## monoclinic AlGa<sub>2</sub>NP<sub>2</sub> (Cm, monoclinic), substitutional zinc impurity at the gallium site (site 1 of 4), substituted fraction x = 1/12
hybrid DFT (HSE06) results
theoretical largest eigenvalue gap in the neighborhood of the Fermi level: 0.673 eV
theoretical E<sub>LUMO</sub> − E<sub>HOMO</sub>: 0.000 eV

## CsAuSe2S (C2/c), (001) surface, 10.6 Å film
DFT (r2SCAN) results
theoretical E<sub>gap</sub>: 1.94 eV

## In2Te3 (R-3c), (10-11) surface, 9.2 Å film
BLYP results
conduction band minimum below the vacuum level: 4.65 eV

## cubic H<sub>6</sub>LuNaRu (F-43m, cubic), substitutional hafnium impurity at the lutetium site, substituted fraction x = 1/4
TASK results
remark: doubtful: the moment doesn't fit the electron count, so bands are partly filled on this k-mesh
total magnetic moment per cell: 0.556 μ_B
maximum spin magnetic moment on a single atom: 0.080 μ_B

## Nb3Cr3C (Fd-3m), W substituting for Cr (6-fold site), 1 in 12
DFT (PBEsol) results
remark: doubtful: the average over energy may be far from the value at the Fermi level itself, and can even change the other way
density of states within about 0.4 eV of the Fermi energy: 0.793 states/eV per atom

## Sn5Ge7 (P3m1), Bi substituting for Ge (site 1 of 7), 1 in 21
DFT (PBEsol) results
substitution energy: 0.38 eV

## TiSn4S8Se2 (C2/m)
PET-OMAD-S+D3(BJ) (machine-learned potential) results
G<sub>VRH</sub>: 26.34 GPa
E<sub>VRH</sub>: 66.18 GPa
Poisson's ratio (Voigt–Reuss–Hill average): 0.256

## cubic AgAlCaY (F-43m, cubic), neutral antisite aluminum on the silver sublattice, 32-atom supercell, elemental reference states
DFT-LDA results
remark: doubtful: it includes the strain energy of another functional's geometry
defect formation energy: -0.21 eV

## Co6Ga5Ge (Cmmm), neutral Co vacancy (next to 6 Co, 6 Ga and 2 Ge), 36-atom cell
DFT (r2SCAN) results
mean outward displacement of first-shell atoms from the defect site: -0.019 Å
maximum atomic displacement in the host lattice: 0.080 Å

## hexagonal Cu<sub>3</sub>Ga<sub>2</sub>Y (P6<sub>3</sub>/mmc, hexagonal), substitutional silicon impurity at the gallium site, substituted fraction x = 1/12
hybrid DFT (HSE06) results
substitution energy: -0.21 eV

## RhPt3 (Pm-3m), (111) surface, 6.7 Å film
hybrid DFT (HSE06) results
theoretical E<sub>gap</sub>: 0.00 eV

## Y6Zn5Al (Cmmm), (010) surface, 22.5 Å film
DFT (r2SCAN) results
γ<sub>surf</sub>: 1.15 J/m2

## orthorhombic Co<sub>2</sub>Rb<sub>2</sub>RhS<sub>4</sub> (Fmmm, orthorhombic), (110) facet, 9.8 Å thick film
DFT (r2SCAN) results
conduction band minimum below the vacuum level: 3.30 eV

## hexagonal In<sub>3</sub>Pd<sub>2</sub>Sc<sub>3</sub> (P-62m, hexagonal)
DFT (r2SCAN) results
V/N: 20.3 Å³/atom

## orthorhombic AlCuNi (Cmcm, orthorhombic), (001) facet, 5.7 Å thick film
DFT (r2SCAN) results
work function Φ: 4.78 eV

## tetragonal Co<sub>2</sub>PdTi<sub>2</sub> (P4/mbm, tetragonal), (100) facet, 6.7 Å thick film
r²SCAN+rVV10 results
work function Φ: 3.99 eV